{"compound": "tetragonal Mg2HfFeRh4", "space_group": "No. 123", "method": "r2SCAN", "density of electronic states g(E) within roughly 0.4 eV on either side of the Fermi level [states/eV per atom]": 0.254, "spin polarization near the Fermi level [%]": 2.48, "largest on-site spin moment [Bohr magnetons]": 3.432}